* amorphous SiO2 with 4.1 OH per nm², reaction O-H* + Ru(EtCp)2 → O-Ru(EtCp)* + EtCpH (Ru(EtCp)2 = bis(ethylcyclopentadienyl)ruthenium) at a full inhibitor layer of butyl(dimethylamino)dimethylsilane (bound by SiMe2(nBu)(NMe2) + H* → SiC6H15* + C2H7N; 2.1 per nm²), 1.45 nm² cell, gas at 10 Pa: transition-state theory on rev-vdW-DF2//r²SCAN+rVV10 (remark: not checked against measurements; one patch of a glass that a learned potential made; the separated products may be too high; the slab has a lower form; with estimated vibrations) Ea,des of the gaseous product at 250 °C (Arrhenius) 0.70 eV, log10[k_des(product) (s⁻¹)] at 250 °C 11.0